Simulation summary

tritantalum pentanitride (No. 63), point defect Gd_{Ta}, 4c Wyckoff site, 6 N neighbors, mean distance 2.08 Å | DFT-r2SCAN (remark: a lower state may be missing) | unpaired electrons outside 4f shells (charge 0) 0.0 | unpaired electrons outside 4f shells (charge -2) 0.0
tetragonal BaTiO3 (P4mm), Gd on Ti's site | DFT-r2SCAN (remark: the perfect host is probably unstable at 0 K) | unpaired electrons outside 4f shells (charge +1) 0.0 | unpaired electrons outside 4f shells (charge 0) 1 | unpaired electrons outside 4f shells (charge -1) 0.0
β-trisilicon tetranitride (No. 176), point defect Gd_{Si} | DFT-r2SCAN (remark: the spin is unsure) | unpaired electrons outside 4f shells (charge -3) 0.0